* Na₃Ba₃As₂Bi, (10-10) film, about 7 Å thick (on the ordered crystal's own axes), with Ca for the outermost Ba: HISS CBM depth below vacuum 2.54 eV
* orthorhombic digallium trisulfide (space group Cmc2₁, No. 36), sheet, 2 layers: mBEEF CBM depth below vacuum 4.80 eV
* monoclinic tantalum vanadium oxide (Ta₂VO₆) (space group C2/m, No. 12), (010) face, 5.6 Å film: DFT-HSE06 CBM depth below vacuum 2.06 eV
* In3Ga2P4Sb (space group R3m), (11-20) surface, 8.2 Å film: DFT-HSE06 CBM depth below vacuum 3.68 eV